First-principles data

[r2SCAN+rVV10] single-layer AlInSe2Te with the α-In2Se3 structure, layer sequence Se–Al–Te–In–Se from the bottom, the polar form is the one with its fourfold metal below, uniform polarization reversal at fixed lattice, starting with the fourfold metal below and sixfold above, s is the path length over all atoms (remark: not checked against measurements): electrostatic potential difference at s = 5.06 Å (top vacuum minus bottom vacuum) = 1.29 V